ωB97X-D3(BJ) run on reactant complex of the gas-phase ligand exchange MoO2I2 + Al(N(CH3)2)3 → MoO2(N(CH3)2)I + Al(N(CH3)2)2I, calculated as a singlet finished: aluminum–iodine distance for the bond that the reaction forms = 4.90 Å, Al-I Mayer bond order (bond formed by the reaction) = 0.00